Simulation summary

GeSe2 (space group I41/a) / HSE06+D3 / formation energy from the elements -0.26 eV/atom [experiment: GeSe2 (phase not stated): formation enthalpy -93.2 kJ/mol (single crystal, 298.15 K, mean of two discrepant calorimetric methods, uncertainty 12 kJ/mol, fluorine combustion)]
ZrGe (space group Cmcm) / r2SCAN meta-GGA / formation energy from the elements -0.86 eV/atom
Cd2ZnAsI3 (space group Pm) / r2SCAN+rVV10 / formation energy from the elements -0.49 eV/atom
TlAg3In2S6 (space group C222) / r2SCAN+rVV10 / formation energy from the elements -0.43 eV/atom
CsAsP2O7 (space group C2) / r2SCAN meta-GGA / formation energy from the elements -2.10 eV/atom
BaY6Si3B6O24F2 (space group P3m1) / r2SCAN meta-GGA / formation energy from the elements -3.37 eV/atom
CdIn2SnP4 (space group I-4) / HSE06+D3 / formation energy from the elements -0.21 eV/atom
ordered HgSe0.5S0.5 (space group I-42d) / r2SCAN meta-GGA / formation energy from the elements -0.22 eV/atom
Sr3N (space group R-3c) / r2SCAN meta-GGA / formation energy from the elements -0.49 eV/atom
CaTa2O4 (space group Pnnm) / HSE06 hybrid DFT / formation energy from the elements -2.70 eV/atom
TiRh2Be (space group Fm-3m) / r2SCAN meta-GGA / formation energy from the elements -0.87 eV/atom
W2SeS3 (space group P-6m2) / r2SCAN+D4 / formation energy from the elements -0.83 eV/atom
ordered Ba0.5Sr0.5MnO3 (space group P63/mmc) / r2SCAN+U / formation energy from the elements -2.54 eV/atom
ordered YBr0.25Cl0.75 (space group P3m1) / r2SCAN+rVV10 / formation energy from the elements -1.73 eV/atom
BaY4Ge3Si2O17 (space group P-1) / HSE06 hybrid DFT / formation energy from the elements -2.93 eV/atom
brannerite CdV2O6 / r2SCAN+U / formation energy from the elements -2.18 eV/atom